Computed values

La2B5 (C2/c) / r2SCAN / elastic constant (C11) 196 GPa / elastic constant (C12) 19.6 GPa / elastic constant (C13) 79.2 GPa / elastic constant (C22) 261 GPa / elastic constant (C23) 34.6 GPa / elastic constant (C33) 233 GPa
Sn3SeS3 (P21/m) / r²SCAN+rVV10 / elastic constant (C44) 13.1 GPa / elastic constant (C55) 17.8 GPa / elastic constant (C66) 21.0 GPa / elastic constant (C15) 4.5 GPa / elastic constant (C25) -0.7 GPa / elastic constant (C35) 6.2 GPa
CaPd4Si2 (P42/mnm) / r2SCAN / elastic constant (C11) 180 GPa / elastic constant (C12) 114 GPa / elastic constant (C13) 124 GPa / elastic constant (C33) 196 GPa / elastic constant (C44) 63.0 GPa / elastic constant (C66) 56.8 GPa
Ir2ScSi2 (I4/mmm, #139) / r2SCAN / elastic constant (C11) 336 GPa / elastic constant (C12) 159 GPa / elastic constant (C13) 117 GPa / elastic constant (C33) 350 GPa / elastic constant (C44) 81.2 GPa / elastic constant (C66) 152 GPa
VTa2Sr3O9 (P-3m1, #164) / r²SCAN+U / elastic constant (C11) 284 GPa / elastic constant (C12) 91.7 GPa / elastic constant (C13) 104 GPa / elastic constant (C33) 271 GPa / elastic constant (C44) 111 GPa / elastic constant (C14) -20.2 GPa
AgIr5Y6 (Immm, #71) / r2SCAN / elastic constant (C11) 195 GPa / elastic constant (C12) 101 GPa / elastic constant (C13) 88.2 GPa / elastic constant (C22) 168 GPa / elastic constant (C23) 100 GPa / elastic constant (C33) 197 GPa
SrPd2Bi (Pmmn) / r²SCAN+rVV10 / elastic constant (C44) 8.0 GPa / elastic constant (C55) 16.5 GPa / elastic constant (C66) 23.9 GPa
Zr2Se3 (Cc, #9) / r2SCAN / elastic constant (C44) 51.0 GPa / elastic constant (C55) 51.3 GPa / elastic constant (C66) 42.1 GPa / elastic constant (C15) -1.1 GPa / elastic constant (C25) -1.2 GPa / elastic constant (C35) -1.6 GPa
Zn3Cu3Ni5 (P1, #1) / r2SCAN / elastic constant (C24) 9.9 GPa / elastic constant (C25) -15.2 GPa / elastic constant (C26) 29.3 GPa / elastic constant (C34) 5.7 GPa / elastic constant (C35) 34.3 GPa / elastic constant (C36) -9.4 GPa
InCu2Yb2 (P4/mbm, #127) / r2SCAN / elastic constant (C11) 83.5 GPa / elastic constant (C12) 51.6 GPa / elastic constant (C13) 52.7 GPa / elastic constant (C33) 70.0 GPa / elastic constant (C44) 42.0 GPa / elastic constant (C66) 36.6 GPa
ZnAgSr2F8 (P-1, #2) / r2SCAN / elastic constant (C45) -6.9 GPa / elastic constant (C46) 2.2 GPa / elastic constant (C56) -6.7 GPa
NbLa2KO6 (C2/m, #12) / r2SCAN / elastic constant (C44) 43.5 GPa / elastic constant (C55) 38.6 GPa / elastic constant (C66) 35.5 GPa / elastic constant (C15) 3.1 GPa / elastic constant (C25) -4.3 GPa / elastic constant (C35) 3.2 GPa
AuCoF6 (P-1, #2) / r²SCAN+U+rVV10 / elastic constant (C45) -0.3 GPa / elastic constant (C46) -8.2 GPa / elastic constant (C56) -14.6 GPa
edenharterite PbTlAs3S6 / r2SCAN / elastic constant (C11) 35.6 GPa / elastic constant (C12) 17.9 GPa / elastic constant (C13) 9.2 GPa / elastic constant (C22) 27.8 GPa / elastic constant (C23) 8.6 GPa / elastic constant (C33) 32.2 GPa
PbCdRbCs (P21/m, #11) / r2SCAN / elastic constant (C44) 10.5 GPa / elastic constant (C55) 6.9 GPa / elastic constant (C66) 5.4 GPa / elastic constant (C15) -2.9 GPa / elastic constant (C25) 2.4 GPa / elastic constant (C35) 1.6 GPa
Pd2Ca3Sr (C2/m, #12) / r²SCAN+rVV10 / elastic constant (C46) -5.6 GPa